Calculated properties

PBEsol ΔSCF on r2SCAN geometries predicts that Bi incorporated on the Y sublattice in cubic yttrium oxide (charge 0, on the Y site with 6 O at 2.28 Å, atom: Y with 6 O at 2.28 to 2.29 Å, 5.3 Å from the defect) (remark: such values missed their lab check, which had only other elements) has a core-level Y 3d binding-energy shift (relative to the same site in the perfect crystal) of -0.03 eV and a core-level Y 3d binding-energy shift (relative to the mean over Y's sites in the perfect crystal) of 0.05 eV. HSE06 ΔSCF on r2SCAN geometries gives the Hf-Y pair (Hf_Al–Y_Al) in α-alumina (R-3c) (charge -1, atom: Y with 6 O at 2.08 to 2.36 Å, part of the defect) (remark: such values missed their lab check, which had only other elements) a core-level Y 3d binding-energy shift (relative to Y on Al's site at charge 0) of -1.85 eV.